First-principles data

Crystal, Symmetry, Case, experimental value, Method, Remark, Result
monoclinic MgAl2Se2S2, C2, -, -, MS2, -, hole effective mass (harmonic mean over directions) 1.377 m₀
BaCaMnO4, I4mm, +1% uniaxial strain along [001], -, HSE06, doubtful, hole effective mass (harmonic mean over directions) 1.109 m₀
monoclinic cesium potassium lithium antimonide (CsKLiSb), P2_1/m, on the lattice of CsRbLiSb, -, mBEEF, -, hole effective mass (harmonic mean over directions) 8.623 m₀
tetragonal strontium lead sulfide (Sr3PbS4), P4/mmm, -, -, mBEEF, -, hole effective mass (harmonic mean over directions) 0.268 m₀
trigonal Ga6Al2Se5S3, P3m1, -, -, r2SCAN+D3(BJ), -, hole effective mass (harmonic mean over directions) 0.572 m₀
orthorhombic GeH3Br, Cmc2_1, -, -, HSEsol, doubtful, hole effective mass (harmonic mean over directions) 1.363 m₀
calcium-ferrite-type CaGa2O4, -, -, -, PBEsol, doubtful, hole effective mass (harmonic mean over directions) 3.091 m₀
orthorhombic Pb4SSe2Te, Cmme, -, -, r²SCAN, doubtful, hole effective mass (harmonic mean over directions) 0.134 m₀
monoclinic C16H10ZnN4S4, C2, -, -, rVV10, -, hole effective mass (harmonic mean over directions) 4.163 m₀
orthorhombic indium gallium phosphide (In2Ga3P5), Imm2, -1.6% biaxial strain in the (100) plane, -, PBEsol, -, "hole effective mass (harmonic mean over directions) 0.199 m₀; E_strain 5.795 meV/atom; average in-plane normal stress (+ tensile, − compressive) -2.657 GPa"
orthorhombic Pb2MgSbAs, Cmc2_1, -, -, r²SCAN, -, hole effective mass (harmonic mean over directions) 0.148 m₀
orthorhombic tritantalum pentanitride, -, +4.5% shear strain between [001] and [010], -, PBEsol, doubtful, hole effective mass (harmonic mean over directions) 0.550 m₀
monoclinic magnesium cadmium zinc selenide (Mg2Cd2ZnSe5), Cm, -, -, r²SCAN, -, hole effective mass (harmonic mean over directions) 0.415 m₀
tetragonal SiGeO4, I-4, +1.8% shear strain between [100] and [001], -, HSE06, doubtful: two programs disagree under PBEsol, hole effective mass (harmonic mean over directions) 4.926 m₀
hexagonal magnesium yttrium oxide (Mg2Y2O5), P6_3/mmc, -, -, vdW-DF2, doubtful, hole effective mass (harmonic mean over directions) 1.520 m₀
rhombohedral CTl4Cl6O, R3m, -, -, LDA, -, hole effective mass (harmonic mean over directions) 1.040 m₀
tetragonal CsRbK2Sr4Bi4, I4mm, -, -, PBEsol, -, hole effective mass (harmonic mean over directions) 0.710 m₀; median energy of optical transitions 2.841 eV
triclinic C18H12N4, P-1, at 2 GPa, -, r2SCAN+D3(BJ), -, hole effective mass (harmonic mean over directions) 0.536 m₀
triclinic In2GeS5, P1, -, -, SCAN, -, hole effective mass (harmonic mean over directions) 0.879 m₀
15R-SiC, R3m, -0.8% uniaxial strain along [1-100], "unstrained SiC (alpha, wurtzite, P63mc): hole mass = 1 m_e (300 K)", GFN1-xTB (tight binding), -, hole effective mass (harmonic mean over directions) 1.064 m₀; E_strain 0.798 meV/atom; uniaxial stress σ (positive in tension) -2.830 GPa
trigonal AlBN2, P3m1, -, -, PBEsol, -, hole effective mass (harmonic mean over directions) 0.836 m₀
orthorhombic barium lanthanum oxide (BaLa2O4), Cmcm, +1.5% uniaxial strain along [100], -, r²SCAN, doubtful, hole effective mass (harmonic mean over directions) 1.758 m₀
tetragonal Bi2OS2, P4/nmm, at 2 GPa, -, r2SCAN+D3(BJ), -, hole effective mass (harmonic mean over directions) 0.178 m₀
rhombohedral MgAlInGeO6, R3, -, -, PBEsol, doubtful, hole effective mass (harmonic mean over directions) 1.855 m₀